Simulation summary

Formula  Space group  Case  Method  Result
B₇NP₆  I4̄m2, tetragonal  under biaxial strain of +1.5% in the (001) plane  r²SCAN  reciprocal of the direction-averaged inverse hole effective mass 0.313 m_e; E_strain 6.108 meV atom⁻¹; average in-plane normal stress (+ tensile, − compressive) 6.093 GPa
Pt3Ni5  R-3m  at 2.5 GPa  PET-OMat-S (machine-learned potential)  V/N 12.8 Å³ per atom
Mg3CdZn3O7  R3m  +1.2% biaxial strain in the (0001) plane  GGA-PBEsol  V/N 12.6 Å³ per atom
lanthanum palladium copper oxide La₂PdCuO₆  R3̄, rhombohedral  +3% (0001) biaxial strain, out-of-plane dimension fixed  r²SCAN  calculated bandgap energy 0.00 eV